When the elementary step CH3C(O)O* + * → CH2C(O)O* + H* on Ir(211) is calculated with harmonic transition-state theory on optB88-vdW//rev-vdW-DF2 (remark: the same calculation in rev-vdW-DF2 missed its lab check on barriers), the log10 of the rate constant of the forward reaction in s⁻¹ at 200 °C is -2.7, the log10 of the rate constant of the forward reaction in s⁻¹ at 300 °C is -0.2, the log10 of the rate constant of the forward reaction in s⁻¹ at 400 °C is 1.6 and the log₁₀(k_−1/s⁻¹), reverse step, per site with θ = 1 for each reacting adsorbate, T = 300 °C is 3.2.
We ran harmonic transition-state theory on r²SCAN+rVV10//rev-vdW-DF2 on the bimolecular surface step from Al(CH3CH(CH2)CH3)3* + TiCl4* to Al(CH3CH(CH2)CH3)3Cl* + TiCl3* on Al3Ti(110) terminated by Al atoms (remark: the same calculation in rev-vdW-DF2 missed its lab check on barriers; may include the slab's own magnetism; the saddle is only one stage's, and another may be higher; DFT didn't follow the whole path) and found that its base-10 logarithm of the per-site forward rate constant in s⁻¹ at 200 °C and unit coverages is -0.9, its base-10 logarithm of the per-site forward rate constant in s⁻¹ at 300 °C and unit coverages is 1.7, its base-10 logarithm of the per-site forward rate constant in s⁻¹ at 400 °C and unit coverages is 3.5 and its log₁₀(k_−1/s⁻¹), reverse step, per site with θ = 1 for each reacting adsorbate, T = 300 °C is 2.5.
We ran harmonic transition-state theory on r²SCAN+rVV10//rev-vdW-DF2 on the reaction Al(hfac)* → Al* + hfac* on Rh(111) (hfac: hexafluoroacetylacetonate) (remark: the same calculation in rev-vdW-DF2 missed its lab check on barriers; the slab's lower magnetic state isn't used) and found that its log10 of the rate constant of the forward reaction in s⁻¹ at 200 °C is -3.7, its log10 of the rate constant of the forward reaction in s⁻¹ at 300 °C is -0.8, its log10 of the rate constant of the forward reaction in s⁻¹ at 400 °C is 1.3 and its log₁₀(k_−1/s⁻¹), reverse step, per site with θ = 1 for each reacting adsorbate, T = 300 °C is 9.8.
We ran harmonic transition-state theory on r²SCAN+rVV10//rev-vdW-DF2 on Al(C2H5)Cl2* → AlCl2* + C2H5* on Al/Sc-terminated Al3Sc(111) (remark: the same calculation in rev-vdW-DF2 missed its lab check on barriers) and found that its log10 of the rate constant of the forward reaction in s⁻¹ at 200 °C is 3.9, its log10 of the rate constant of the forward reaction in s⁻¹ at 300 °C is 5.3, its log10 of the rate constant of the forward reaction in s⁻¹ at 400 °C is 6.3, its log₁₀(k_−1/s⁻¹), reverse step, per site with θ = 1 for each reacting adsorbate, T = 300 °C is 6.6 and its log10 of the reactive sticking probability at 300 °C is 0.0.
We ran harmonic transition-state theory on r²SCAN+rVV10//rev-vdW-DF2 on CH3CCHC(CH2)O* + O* -> CH2CCHC(CH2)O* + OH* on Mo (110) (remark: the same calculation in rev-vdW-DF2 missed its lab check on barriers) and found that its base-10 logarithm of the per-site forward rate constant in s⁻¹ at 200 °C and unit coverages is -2.7, its base-10 logarithm of the per-site forward rate constant in s⁻¹ at 300 °C and unit coverages is 0.0, its base-10 logarithm of the per-site forward rate constant in s⁻¹ at 400 °C and unit coverages is 1.9 and its log₁₀(k_−1/s⁻¹), reverse step, per site with θ = 1 for each reacting adsorbate, T = 300 °C is 8.2.
We ran harmonic transition-state theory on rev-vdW-DF2 on the reaction Mo(N(CH3)2)* → Mo* + N(CH3)2* on Si-terminated hexagonal MoSi2(10-11) (remark: this method missed its lab check on barriers; the saddle has no imaginary mode on a rigid slab) and found that its log10 of the rate constant of the forward reaction in s⁻¹ at 200 °C is 3.1, its log10 of the rate constant of the forward reaction in s⁻¹ at 300 °C is 4.6, its log10 of the rate constant of the forward reaction in s⁻¹ at 400 °C is 5.7 and its log₁₀(k_−1/s⁻¹), reverse step, per site with θ = 1 for each reacting adsorbate, T = 300 °C is 9.5.
We ran harmonic transition-state theory on RPBE//rev-vdW-DF2 on the reaction Ru(acac)2(CO)2* → Ru(CH3C(O)CHC(CH2)O)(acac)(CO)2* + H* on Ru(0001) precovered with 15.7 Si per nm² (1.59 nm² cell, acac: acetylacetonate) (remark: the search may have missed a lower arrangement of the layer; the barrier may be too low, as DFT didn't follow the whole path; the reactant is unbound in this method, so this means little) and found that its log10 of the rate constant of the forward reaction in s⁻¹ at 200 °C is 2.7, its log10 of the rate constant of the forward reaction in s⁻¹ at 300 °C is 4.2 and its log10 of the rate constant of the forward reaction in s⁻¹ at 400 °C is 5.4.
When the decomposition CH2N* → CH2* + N* over Al-terminated γ-TiAl(110) is calculated with harmonic transition-state theory on RPBE//rev-vdW-DF2, the log10 of the rate constant of the forward reaction in s⁻¹ at 200 °C is -0.8, the log10 of the rate constant of the forward reaction in s⁻¹ at 300 °C is 1.6, the log10 of the rate constant of the forward reaction in s⁻¹ at 400 °C is 3.3 and the log₁₀(k_−1/s⁻¹), reverse step, per site with θ = 1 for each reacting adsorbate, T = 300 °C is -6.6.
We ran harmonic transition-state theory on rev-vdW-DF2 on the reaction SiBr2Cl2* → SiBr2Cl* + Cl* on Si/Ti-terminated C54-TiSi2(131) (axes a < b < c) (remark: this method missed its lab check on barriers; it probably has a faster way to split) and found that its log10 of the rate constant of the forward reaction in s⁻¹ at 200 °C is 12.9, its log10 of the rate constant of the forward reaction in s⁻¹ at 300 °C is 12.9, its log10 of the rate constant of the forward reaction in s⁻¹ at 400 °C is 12.9, its log₁₀(k_−1/s⁻¹), reverse step, per site with θ = 1 for each reacting adsorbate, T = 300 °C is -12.0 and its log10 of the reactive sticking probability at 300 °C is 0.0.
When CHCHC* → C2H2* + C* on Pt(111) is calculated with harmonic transition-state theory on rev-vdW-DF2 (remark: this method missed its lab check on barriers), the log10 of the rate constant of the forward reaction in s⁻¹ at 200 °C is -0.1, the log10 of the rate constant of the forward reaction in s⁻¹ at 300 °C is 2.3, the log10 of the rate constant of the forward reaction in s⁻¹ at 400 °C is 3.9 and the log₁₀(k_−1/s⁻¹), reverse step, per site with θ = 1 for each reacting adsorbate, T = 300 °C is 1.0.
When the reaction MoCp2* → Mo(Cp)* + (Cp)* on Si-terminated Mo3Si(110) is calculated with harmonic transition-state theory on r²SCAN+rVV10//rev-vdW-DF2 (remark: the same calculation in rev-vdW-DF2 missed its lab check on barriers), the log10 of the rate constant of the forward reaction in s⁻¹ at 200 °C is 10.3, the log10 of the rate constant of the forward reaction in s⁻¹ at 300 °C is 10.8, the log10 of the rate constant of the forward reaction in s⁻¹ at 400 °C is 11.2 and the log₁₀(k_−1/s⁻¹), reverse step, per site with θ = 1 for each reacting adsorbate, T = 300 °C is 0.7.
We ran harmonic transition-state theory on rev-vdW-DF2 on the bond scission of adsorbed SiF2CH3 that gives CH3* and SiF2* on the Si-terminated (111) surface of NiSi2 (remark: this method missed its lab check on barriers) and found that its log10 of the rate constant of the forward reaction in s⁻¹ at 200 °C is -4.0, its log10 of the rate constant of the forward reaction in s⁻¹ at 300 °C is -1.2, its log10 of the rate constant of the forward reaction in s⁻¹ at 400 °C is 0.7 and its log₁₀(k_−1/s⁻¹), reverse step, per site with θ = 1 for each reacting adsorbate, T = 300 °C is 1.1.
We ran harmonic transition-state theory on RPBE//rev-vdW-DF2 on the reaction SiHF* → SiF* + H* on Si-terminated TaSi2(10-12) (remark: the surface itself rearranges) and found that its log10 of the rate constant of the forward reaction in s⁻¹ at 200 °C is 12.8, its log10 of the rate constant of the forward reaction in s⁻¹ at 300 °C is 12.9 and its log10 of the rate constant of the forward reaction in s⁻¹ at 400 °C is 12.9.
When the reaction Cu(hfac)* → Cu(CF3C(O)CC(CF3)O)* + H* on Cu(111) (hfac: hexafluoroacetylacetonate) is calculated with harmonic transition-state theory on rev-vdW-DF2 (remark: this method missed its lab check on barriers), the log10 of the rate constant of the forward reaction in s⁻¹ at 200 °C is -10.9, the log10 of the rate constant of the forward reaction in s⁻¹ at 300 °C is -6.7, the log10 of the rate constant of the forward reaction in s⁻¹ at 400 °C is -3.6 and the log₁₀(k_−1/s⁻¹), reverse step, per site with θ = 1 for each reacting adsorbate, T = 300 °C is -0.3.
When SiHCl3(a) → SiCl3(a) + H(a) on the Si-terminated (10-12) face of NbSi2 is calculated with harmonic transition-state theory on RPBE//rev-vdW-DF2 (remark: the saddle is mainly another motion than the bond's breaking; the reactant is unbound in this method, so this means little), the log10 of the rate constant of the forward reaction in s⁻¹ at 200 °C is 7.7, the log10 of the rate constant of the forward reaction in s⁻¹ at 300 °C is 8.4 and the log10 of the rate constant of the forward reaction in s⁻¹ at 400 °C is 8.9.
When the reaction Ir(cod)* → Ir* + cod* on Si-terminated IrSi(011) (axes b < a < c) (cod: 1,5-cyclooctadiene) is calculated with harmonic transition-state theory on RPBE//rev-vdW-DF2 (remark: only an estimate, as no saddle converged), the log10 of the rate constant of the forward reaction in s⁻¹ at 200 °C is -9.4, the log10 of the rate constant of the forward reaction in s⁻¹ at 300 °C is -5.2, the log10 of the rate constant of the forward reaction in s⁻¹ at 400 °C is -2.3 and the log₁₀(k_−1/s⁻¹), reverse step, per site with θ = 1 for each reacting adsorbate, T = 300 °C is 11.6.